Computed values

crystal	symmetry	case	functional	result
cubic NbRu2Li	Fm-3m, cubic	-	HSE06	enthalpy of formation -0.2 eV per atom
cubic Sr2FeNbO6	Fm-3m, cubic	-	PBEsol+DMFT	largest screened d-shell local moment in the paramagnetic phase 4.663 Bohr magnetons; maximum short-time (τ = 0) d-shell moment 4.695 Bohr magnetons
orthorhombic Pb3S4	Pbam, orthorhombic	-	r²SCAN	density ρ 6.569 g/cm3; average distance from each atom to its closest neighbor 2.705 angstrom; lattice constant a 7.943 angstrom; unit-cell edge length b 11.70 angstrom; c 4.079 angstrom; average distance from the S site to the atoms in its nearest-neighbour shell 2.895 angstrom
Zr3TiS	Pm-3m	-	HSE06	theoretical band gap E_g 0.0 eV
tetragonal TiPtNi2Ge2	P4mm, tetragonal	-	HSE06	density of electronic states g(E) within roughly 0.2 eV on either side of the Fermi level 0.756 states/eV per atom
Ti7Mn2	C2/m	+1.6% biaxial strain in the (001) plane, other dimensions held	SevenNet-l3i5 (machine-learned potential)	strain energy per atom 6.568 meV/atom; direction-averaged in-plane stress σ_ip (positive for tension) 4.126 GPa
monoclinic OsHBr2Cl4	C2/m, monoclinic	-	TASK	highest spin moment of any atom 2.047 Bohr magnetons
tetragonal ordered Hf0.5Ti0.5Zr2In2	P4/m, tetragonal	-	HSE06	density of electronic states g(E) within roughly 0.2 eV on either side of the Fermi level 0.510 states/eV per atom; spin polarisation of the electronic states near the Fermi level -7.68 %; highest spin moment of any atom 1.628 Bohr magnetons
tetragonal PbGe9	I-4m2, tetragonal	-	GFN1-xTB (tight binding)	volume per atom 26 Å3/atom
InGaAlSb3	P1	P1 order	SevenNet-0 (machine-learned potential)	aggregate shear-wave velocity V_S 1.535 km s⁻¹; elastic Debye temperature θ_D 168.7 K
monoclinic NiAu5	C2/m, monoclinic	-	GGA-PBEsol	density of electronic states g(E) within roughly 0.2 eV on either side of the Fermi level 0.455 states/eV per atom
tetragonal MoPd5Si4	P4/mmm, tetragonal	-	GGA-PBEsol	stiffness matrix element C33 236.7 GPa; stiffness matrix element C44 47.22 GPa; Poisson's ratio (Voigt–Reuss–Hill average) 0.404; longitudinal wave velocity of the polycrystalline aggregate 5.313 km s⁻¹; aggregate shear-wave velocity V_S 2.137 km s⁻¹; elastic Debye temperature θ_D 299.5 K